MgZnS2 (magnesium zinc sulfide) (#115)
functional: r2SCAN
volume: 21.1 Å3/atom

Ca2Rh5AlB2 (calcium rhodium aluminum boride) (#127)
functional: r2SCAN
Drude plasma energy ħΩ_p: 3.69 eV
RMS Fermi velocity: 4.83 ×10⁵ m/s
ρ0 × λ: 19.1 ×10⁻¹⁶ Ω m²
ħω_p,min: 3.42 eV
largest principal value of ωp: 4.17 eV
ρλ along the most favorable axis: 14.7 ×10⁻¹⁶ Ω m²

SrTaO2N (#46)
functional: r2SCAN + SOC
VB spin splitting: 0.00 meV
conduction-band spin-orbit splitting ΔSO: 0.36 eV
SOC-induced conduction-band spin splitting: 56 meV
linear spin-splitting coefficient of the conduction band: 0.61 eV Å

WIrPt (Imm2)
functional: r2SCAN
incompressibility: 333 GPa

beta-ThAs2
functional: r2SCAN
average Bader volume of Th: 21.4 Å3
average Bader volume of As: 25.6 Å3

BaIrSn2 intermetallic (#63)
functional: r2SCAN
CIE L*: 69
color coordinate a*: 3
yellowness (b*): 1
C* (CIELAB color): 3

CaPtGaSn (Amm2)
functional: r2SCAN
G: 40.1 GPa
E: 102 GPa
Poisson's ratio ν: 0.28
density ρ: 8.44 g/cm3
modulus of hydrostatic compression: 71.6 GPa
AU: 0.98

Nb3Mn4B7 (niobium manganese boride) (#63)
functional: r2SCAN
formation energy per atom: -0.56 eV per atom